DFT results

Task: estimate the DFT (PBEsol) result for a (100) slab of GaSb (space group I-4m2) (13.6 Å film).
Answer: density of states N(E) averaged over approximately E<sub>F</sub> ± 0.2 eV 0.455 states/eV per atom

Task: estimate the DFT (PBEsol) result for Ta<sub>3</sub>Nb<sub>2</sub>Fe (space group Cmmm).
Answer: density of states N(E) averaged over approximately E<sub>F</sub> ± 0.2 eV 0.880 states/eV per atom, spin polarization around the Fermi energy 1.66 %, Voigt–Reuss–Hill shear modulus 56.78 GPa, isotropic Young's modulus in the Voigt–Reuss–Hill (VRH) scheme 156.1 GPa, maximum atom-resolved spin moment 0.426 μ_B and Poisson's ratio (Voigt–Reuss–Hill average) 0.374

Q: What does HSE06 hybrid DFT give for a (110) slab of Hf<sub>2</sub>ZrTaSi<sub>2</sub> (space group Fmm2) (6.7 Å film)?
A: The density of states N(E) averaged over approximately E<sub>F</sub> ± 0.2 eV is 0.547 states/eV per atom.

Q: What does mBEEF give for Ti<sub>2</sub>Ir (space group I4/mmm)?
A: The density of states N(E) averaged over approximately E<sub>F</sub> ± 0.2 eV is 0.401 states/eV per atom and the Fermi velocity averaged over the Fermi surface is 4.521 10⁵ m/s.

Task: estimate the DFT (PBEsol) result for a (10-10) slab of LaHfAs<sub>2</sub> (space group R-3m) (9.2 Å film).
Answer: density of states N(E) averaged over approximately E<sub>F</sub> ± 0.2 eV 0.570 states/eV per atom

Task: estimate the HSE06 hybrid DFT result for a (001) slab of Au<sub>6</sub>CuIn<sub>2</sub> (space group P4<sub>2</sub>/mnm) (8.0 Å film) (remark: doubtful).
Answer: density of states N(E) averaged over approximately E<sub>F</sub> ± 0.2 eV 0.339 states/eV per atom

Task: estimate the TM result for BaIrGaO<sub>6</sub> (space group P312).
Answer: density of states N(E) averaged over approximately E<sub>F</sub> ± 0.2 eV 0.589 states/eV per atom

Q: What does r2SCAN+rVV10 give for a (11-20) slab of ordered YTe<sub>0.5</sub>S<sub>0.5</sub> (space group R3m) (7.9 Å film)?
A: The density of states N(E) averaged over approximately E<sub>F</sub> ± 0.2 eV is 0.649 states/eV per atom.

Q: What does DFT-LDA give for a (11-20) slab of Ti<sub>2</sub>SnN (space group P6<sub>3</sub>/mmc) (6.3 Å film)?
A: The density of states N(E) averaged over approximately E<sub>F</sub> ± 0.2 eV is 0.529 states/eV per atom.

Task: estimate the HISS result for CaLaPt<sub>4</sub>In<sub>2</sub> (space group P-6m2).
Answer: density of states N(E) averaged over approximately E<sub>F</sub> ± 0.2 eV 0.348 states/eV per atom

Q: What does r2SCAN+rVV10+SOC give for a (001) slab of NbCoGe (space group Pnma) (14.2 Å film)?
A: The density of states N(E) averaged over approximately E<sub>F</sub> ± 0.2 eV is 0.737 states/eV per atom.

Task: estimate the HSE06 hybrid DFT result for a (11-20) slab of Ag<sub>4</sub>CuIn (space group P3m1) (5.9 Å film) (remark: doubtful).
Answer: density of states N(E) averaged over approximately E<sub>F</sub> ± 0.2 eV 0.308 states/eV per atom

Task: estimate the DFT (PBEsol) result for a (110) film of Mn4FePtNi4 (about 9 Å thick (on the ordered crystal's own axes)).
Answer: density of states N(E) averaged over approximately E<sub>F</sub> ± 0.2 eV 0.675 states/eV per atom, spin polarization around the Fermi energy -38.37 % and maximum atom-resolved spin moment 3.916 μ_B

Task: estimate the MS-PBEl result for a (100) slab of Ta<sub>2</sub>Si (space group Pnma) (13.4 Å film).
Answer: density of states N(E) averaged over approximately E<sub>F</sub> ± 0.2 eV 0.562 states/eV per atom

Task: estimate the r2SCAN meta-GGA result for a (11-20) slab of AgCu<sub>3</sub>Al<sub>3</sub> (space group R3m) (4.1 Å film) (remark: doubtful: the cells may differ in a second way, such as a distortion that only some of them made, so their differences needn't come from the stated change).
Answer: density of states N(E) averaged over approximately E<sub>F</sub> ± 0.2 eV 0.317 states/eV per atom

Task: estimate the vdW-DF-cx result for a (100) slab of NbW<sub>2</sub>Mo<sub>4</sub> (space group Fmmm) (7.9 Å film).
Answer: density of states N(E) averaged over approximately E<sub>F</sub> ± 0.2 eV 0.908 states/eV per atom

Task: estimate the HSE06 hybrid DFT result for the (11-20) surface of NiAgCu2In2 (space group P3m1) (4.4 Å film) (remark: doubtful).
Answer: density of states N(E) averaged over approximately E<sub>F</sub> ± 0.2 eV 0.288 states/eV per atom

Q: What does r2SCAN meta-GGA give for a (111) slab of L12 TmIn<sub>3</sub> (5.3 Å film) (remark: doubtful: the cell isn't fully relaxed)?
A: The density of states N(E) averaged over approximately E<sub>F</sub> ± 0.2 eV is 1.816 states/eV per atom, the spin polarization around the Fermi energy is -64.32 % and the maximum atom-resolved spin moment is 1.462 μ_B.

Q: What does HSEsol give for a (110) slab of TaRh<sub>5</sub>Ga<sub>4</sub> (space group P4/mmm) (8.3 Å film)?
A: The density of states N(E) averaged over approximately E<sub>F</sub> ± 0.2 eV is 0.323 states/eV per atom.

Task: estimate the DFT-LDA result for a (010) slab of Y<sub>2</sub>ScZr<sub>3</sub>N<sub>6</sub> (space group C2/m) (14.7 Å film).
Answer: density of states N(E) averaged over approximately E<sub>F</sub> ± 0.2 eV 0.392 states/eV per atom

Q: What does rev-vdW-DF2 give for a (100) slab of Hf<sub>3</sub>CSb (space group Cmcm) (5.2 Å film)?
A: The density of states N(E) averaged over approximately E<sub>F</sub> ± 0.2 eV is 0.938 states/eV per atom.

Q: What does DFT (PBEsol) give for a film, in (110) orientation, of MgTi<sub>2</sub>Mo (about 9 Å thick (on the ordered crystal's own axes), with Ag for the outermost Mg)?
A: The density of states N(E) averaged over approximately E<sub>F</sub> ± 0.2 eV is 1.120 states/eV per atom.

Q: What does r2SCAN meta-GGA give for a (11-20) slab of Ti<sub>4</sub>C<sub>2</sub>SbP (space group P-6m2) (6.3 Å film)?
A: The density of states N(E) averaged over approximately E<sub>F</sub> ± 0.2 eV is 0.540 states/eV per atom.

Task: estimate the rev-vdW-DF2 result for LaYAgAl (space group P4mm).
Answer: density of states N(E) averaged over approximately E<sub>F</sub> ± 0.2 eV 0.719 states/eV per atom and Fermi velocity averaged over the Fermi surface 3.126 10⁵ m/s